DFT results

* Ba2SrIn in P4mm, Cs substituting for Ba (12-fold site), 1 in 16: PBEsol DOS near E_F (about ±0.4 eV) 1.171 states/eV per atom
* Cd2ZnSeTe2 in Cmc21, orthorhombic, (010) surface, 3.8 Å thick film: PBEsol E_vac − E_VBM 5.45 eV
* SrAuP in P63/mmc, hexagonal, (11-20) surface, 6.5 Å thick film: r2SCAN ⟨d_NN⟩ 2.652 Å, extent of the slab's atomic coordinates along the surface normal 4.584 Å, closest atom–atom distance 2.410 Å
* Co2Pd4Ni5 in C2/m, monoclinic: PBEsol DOS near E_F (about ±0.4 eV) 1.256 states/eV per atom, near-E_F spin polarization -63.87 %, highest spin magnetic moment among all atomic sites 1.908 Bohr magnetons
* Y4AlGa3O12 in P-1, triclinic: PBEsol (remark: doubtful) reciprocal of the direction-averaged inverse hole effective mass 1.145 m_e
* Zr2PtPdCu2In2 in P-4m2, tetragonal, neutral indium vacancy, 32-site supercell, all Δμ = 0 relative to the elemental phases: r2SCAN formation energy 1.54 eV
* Au8Ga2Sb in C2/m: LDA (remark: doubtful: the k-mesh, or the interpolation on it, may be too coarse) DOS near E_F (about ±0.4 eV) 0.304 states/eV per atom
* CuBSSe in I212121: r2SCAN+rVV10 computed maximum bandgap in the neighbourhood of the Fermi energy 1.797 eV, computed HOMO-LUMO energy gap ΔE_HL 1.797 eV
* FrInO2 in I-42d, tetragonal, (110) surface, 20.2 Å thick film: HSE06 computed direct band gap 2.778 eV
* Al6P4AsSb in Pm, monoclinic, neutral phosphorus vacancy (site 2 of 4), supercell of 48 atoms: r2SCAN average outward displacement of the defect's nearest neighbors -0.112 Å, largest displacement of a host atom 0.447 Å
* Ga2Al2B2AsP5 in C2, monoclinic: r2SCAN formation energy per atom -0.33 eV/atom
* Ru5Pt4 in I4/mmm, Au substituting for Pt, 1 in 12: PBEsol ΔE_sub 0.95 eV
* SrCa2LaIr in P4/mmm, tetragonal: PBEsol elastic stiffness c33 107.2 GPa, elastic stiffness c44 16.86 GPa, isotropic Poisson ratio (VRH) 0.275
* SrV2O6 in C2/m, (110) surface, 13.4 Å film: r2SCAN ⟨d_NN⟩ 1.785 Å, extent of the slab's atomic coordinates along the surface normal 12.43 Å, closest atom–atom distance 1.639 Å
* WIr2Al in P4/mmm, (110) surface, 8.0 Å film: SCAN+rVV10 (remark: doubtful: it includes the strain energy of another functional's geometry) γ_surf 3.58 J/m2
* ZrPd2Cu in Pmmn, orthorhombic: PBEsol DOS near E_F (about ±0.2 eV) 0.407 states/eV per atom